Computed values

At the DFT (r2SCAN) level, ScFeRh4Al2 (P4/mmm) shows a Drude plasma frequency of 1.70 eV, an rms electron group velocity at EF of 2.86 ×10⁵ m/s, a figure of merit ρ0λ of 55.4 ×10⁻¹⁶ Ω m², a lowest Drude plasma frequency of 1.54 eV, a maximum plasma frequency of 1.77 eV and a product of resistivity and electron mean free path along the most favourable axis of 49.1 ×10⁻¹⁶ Ω m².

According to DFT (r2SCAN), Y6Fe2In (Immm) has a Drude plasma frequency of 1.63 eV, an rms electron group velocity at EF of 1.95 ×10⁵ m/s, a figure of merit ρ0λ of 39.1 ×10⁻¹⁶ Ω m², a lowest Drude plasma frequency of 1.25 eV, a maximum plasma frequency of 2.04 eV and a product of resistivity and electron mean free path along the most favourable axis of 27.0 ×10⁻¹⁶ Ω m².

At the DFT (r2SCAN) level, Y3Au2Zn2Si4 (Immm) shows a Drude plasma frequency of 4.01 eV, an rms electron group velocity at EF of 6.19 ×10⁵ m/s, a figure of merit ρ0λ of 20.0 ×10⁻¹⁶ Ω m², a lowest Drude plasma frequency of 3.76 eV, a maximum plasma frequency of 4.28 eV and a product of resistivity and electron mean free path along the most favourable axis of 17.8 ×10⁻¹⁶ Ω m².

According to DFT (r2SCAN), CaRu4Sn6 (I-42m) has a Drude plasma frequency of 1.01 eV, an rms electron group velocity at EF of 1.25 ×10⁵ m/s, a figure of merit ρ0λ of 71.0 ×10⁻¹⁶ Ω m², a lowest Drude plasma frequency of 0.93 eV, a maximum plasma frequency of 1.17 eV and a product of resistivity and electron mean free path along the most favourable axis of 50.8 ×10⁻¹⁶ Ω m².